Simulation summary

formula	space group	functional	result
monoclinic HAsO$_3$	No. 15	r2SCAN+D4	density 4.39 g/cm³; energy above competing phases 21 meV/atom
hexagonal Zr$_2$Nb$_3$N$_6$	No. 193	r2SCAN meta-GGA	density 6.98 g/cm³; energy above competing phases -52 meV/atom; cohesive energy 6.97 eV/atom; states at Fermi level 0.20 per eV per atom